Computed values

At the DFT-r2SCAN level, Cu3LaCa (Cmcm) shows a reflectance (450 nm) of 47 %, a reflectance (550 nm) of 60 %, a reflectance (633 nm) of 71 % and a reflectance (650 nm) of 72 %.